Crystal & Symmetry & Theory & Heat of formation [eV/atom] \\
\hline
Nb₄CoS₄ & C2/m, no. 12 & r2SCAN meta-GGA & -0.92 \\
BaGeC & R3̄m, no. 166 & r2SCAN meta-GGA & -0.32 \\